Simulation summary

When polar orthorhombic (Pca21) ZrO2 with Ni on 9.38% of the cation sites and compensating vacancies on 4.69% of the O sites (stress-free, one quasi-random Zr29Ni3O61 cell) is calculated with r²SCAN+rVV10, the mean Born dynamical charge of Ni is 2.14 e, the mean Born dynamical charge of Zr is 5.32 e and the mean Born dynamical charge of O is -2.64 e.